{"formula": "ordered Na0.5Li0.5Br", "sg": "P4/mmm, tetragonal", "xc": "SCAN", "remark": "doubtful: it includes the strain energy of another functional's geometry", "formation energy referenced to the Fm-3m phases of NaBr and LiBr [meV per atom]": 22.12}
{"formula": "ordered Na0.75Li0.25Br", "sg": "Pm-3m, cubic", "xc": "PET-OMAD-S (machine-learned potential)", "remark": "doubtful: the cell and its end members may not have kept one structure", "formation energy referenced to the Fm-3m phases of NaBr and LiBr [meV per atom]": 21.51}